DFT results

With DFT-LDA, we obtain for orthorhombic RuCu3Al8 (C222) (under biaxial strain of +2% in the (010) plane, other dimensions fixed) a calculated energy gap of 0.00 eV.

Calculations on hexagonal BaPtGe (P-6m2) with DFT (PBEsol) yield a formation energy of -0.77 eV per atom.

Calculations on Ru5CuAl6 (Cmmm) (-1.2% uniaxial strain along [001]) with DFT (PBEsol) yield a distance from Al to its farthest first-shell neighbor of 3.123 Å and an average Poisson strain of 0.357 %.

With HSE06@PBE, we obtain for beta-quartz SiO2 a calculated energy gap of 7.53 eV. In the lab, SiO2 (quartz, P3121) shows a band gap of 9.0 eV (approximate).

With PET-OMat-S (machine-learned potential), we obtain for rhombohedral CoPtNi2 (R-3m) (remark: without LO-TO splitting) an ω_max(Γ) of 283 cm-1.

Calculations on monoclinic ordered Sn0.25Si0.75O2 (P2/m) (under uniaxial strain of +1.5% in the [001] direction, other dimensions fixed) with DFT (PBEsol) yield an average nearest-neighbor distance of 1.825 Å, a minimum distance from Sn to its nearest neighbors of 1.995 Å and a distance from Sn to its farthest first-shell neighbor of 2.101 Å.

Calculations on a sheet of PbSiAs2 with PBE+D3(BJ) yield a calculated energy gap of 0.26 eV.

With DFT (PBEsol), we obtain for rhombohedral ordered Al1.5Ga0.5S3 (R3) an effective mass of electrons of 0.72 m0.

Calculations on monoclinic MgSnO2 (Pm) with rev-vdW-DF2 yield a cell parameter a of 5.444 Å, a unit-cell parameter b of 3.312 Å, a unit-cell edge length c of 7.057 Å, a D_calc of 4.569 g/cm^3, an average nearest-neighbor distance of 1.998 Å and a conventional-cell β of 91.21 °.

With DFT (PBE), we obtain for CuInW2O8 (P2) (+1% uniaxial strain along [001]) a total energy per atom referenced to zero strain of 0.618 meV/atom and a uniaxial tensile stress (negative in compression) of 1.629 GPa.

With DFT (PBEsol), we obtain for trigonal YInAlN3 (P3m1) ((0001) biaxial strain, ε = -1%) an effective mass of electrons of 0.43 m0.

Calculations on T2-phase NaNbO3 ((110) biaxial strain, ε = +2%) with DFT (PBEsol) (remark: doubtful) yield a hole effective mass (harmonic mean over directions) of 1.642 m0.

Calculations on monoclinic Hf2TiNbO8 (Cm) with DFT (PBEsol) yield a formation energy of -3.21 eV per atom.

With LAK, we obtain for orthorhombic FePtNi2 (Pmma) ((100) biaxial strain, ε = -1.5%) a DOS near EF (about ±0.2 eV) of 0.467 states/eV per atom, a degree of spin polarisation around EF of -51.61 % and a largest atomic spin magnetic moment of 3.345 μB.

Calculations on orthorhombic BaSrRu2O6 (Imm2) with PW91 yield a magnetic moment of 0.34 Bohr magnetons per atom.

Calculations on trigonal PbCdSe2 (P3m1) with DFT (PBEsol) yield an effective mass of electrons of 0.34 m0.

Calculations on tetragonal LaCuOSe (P4/nmm) (under biaxial strain of +2% in the (110) plane, other dimensions fixed) with MACE-MPA-0 (machine-learned potential) yield a total energy per atom referenced to zero strain of 7.247 meV/atom and a direction-averaged in-plane stress σip (positive for tension) of 3.034 GPa.

Calculations on orthorhombic InGaAlAs3 (Pmm2) (+1.5% strain applied along the [001] axis) with DFT (PBEsol) yield a distance from As to its farthest first-shell neighbor of 2.618 Å.

Calculations on tetragonal MgGeO3 (I4/mcm) with MACE-MPA-0 (machine-learned potential) yield a minimum optical phonon frequency ω_min at the Γ point (imaginary modes negative) of -288.3 cm-1.

Calculations on trigonal VSn2S6 (P-3m1) (P = 1 GPa) with rev-vdW-DF2 (remark: doubtful: the average over energy may be far from the value at the Fermi level itself, and can even change the other way) yield a DOS near EF (about ±0.2 eV) of 0.321 states/eV per atom.

Calculations on tetragonal Tl2PbSnI6 (P4/mmm) with PET-MAD-S 1.6 (machine-learned potential) (remark: without LO-TO splitting) yield an ω_max(Γ) of 128 cm-1.

Calculations on rhombohedral ordered AlSb0.5As0.5 (R3m) with WC yield a calculated minimum vertical band gap of 0.296 eV.

With HSE06@PBE, we obtain for orthorhombic Sb2Se3 (Pnma) (-1% strain applied along the [001] axis) a calculated energy gap of 1.16 eV. Experimentally, unstrained Sb2Se3 (orthorhombic, Pnma) has a band gap of 1.2 eV (0 K, approximate).

With LDA+U, we obtain for monoclinic FePO3 (C2/m) (remark: not the ground state) a magnetic moment of 0.00 Bohr magnetons per atom.

Calculations on rhombohedral ordered Mg0.5Zn0.5O (R3m) with DFT (PBE) yield a cell volume per atom of 12.3 Å³/atom.

With DFT (PBE), we obtain for body-centered cubic Na a C44 of 6.15 GPa and a Voigt-Reuss-Hill Poisson ratio ν_VRH of 0.344. Experimentally, it has a C44 of 4.19 GPa (cubic, single crystal, 299 K) and a Poisson's ratio of 0.34 (bcc, 298 K, annealed).

With revPBE+D3(BJ), we obtain for tetragonal AuIn (P4/mmm) (+3% strain applied along the [001] axis) (remark: doubtful) an avg. Fermi velocity vF of 12.12 10⁵ m/s.

Calculations on ZrH (P42/mmc) (on the lattice of TiH) with DFT (PBEsol) yield an average nearest-neighbor distance of 1.850 Å and a mean bond length between the Zr site and its 4 nearest neighbours of 1.850 Å.

Calculations on rhombohedral Hf2V3N5 (R-3m) ((0001) biaxial strain, ε = +0.8%) with DFT (PBEsol) (remark: doubtful) yield a total energy per atom referenced to zero strain of 2.069 meV/atom.

With DFT (PBE), we obtain for monoclinic W3MoGe3Si5 (Cm) (+0.8% strain applied along the [001] axis) a cell volume per atom of 14.4 Å³/atom.

With HSE06@PBE, we obtain for a sheet of MgSnS2 (+4% uniaxial strain along a shortest lattice vector) (remark: doubtful) an E_vac − E_VBM of 6.61 eV.

Calculations on Ag3In (P-3m1) with DFT-LDA yield a minimum optical phonon frequency ω_min at the Γ point (imaginary modes negative) of 53.34 cm-1.